Simulation summary

Within LDA, a Mo_{Ti} center in ordered Zr0.2Ti0.8N (I4/m, tetragonal) (1 in 16) (remark: doubtful: it includes the strain energy of another functional's geometry) is found to have a substitution energy E_sub of 3.10 eV.